| Formula | Method | Remark | Barrier height from the adsorbed reactant to the transition state [eV] |
|---|---|---|---|
| MoO(CH3)(a) → MoO(a) + CH3(a) on the molybdenum (110) surface | r²SCAN+rVV10//rev-vdW-DF2 | the same calculation in rev-vdW-DF2 missed its lab check | 0.39 |